Calculated properties

Q: What does rev-vdW-DF2//r2SCAN+rVV10 give for the etch step (*O)2SiF2 + HF(g) → (*O)SiF3 + *OH (HF breaking the Si-O back bond) on F-terminated α-quartz SiO2(0001) (9.7 F/nm²) (cell area 1.44 nm²) (remark: not checked against measurements)?
A: The initial-state adsorption energy Ead (negative for binding) is -0.23 eV, the product energy relative to the separated reactants is 0.00 eV and the reaction energy E_rxn of product formation at the best site located, referenced to infinitely separated reactants is -0.32 eV.

Q: What does DFT (r2SCAN) give for a Re substitutional on Ga in monoclinic GaInO4Zn [P2/m, monoclinic] (cation-ordered phase, lowest-total-energy configuration at each defect charge) (remark: the supercell may bias an open shell's anisotropy; not checked against measurements)?
A: The slope of defect formation energy vs. (001) biaxial tensile strain, charge state +2, Fermi level at VBM is 64 meV/% and the formation energy change per unit tensile strain under [100] uniaxial stress, q = +2, EF at the valence band maximum is 3 meV/%.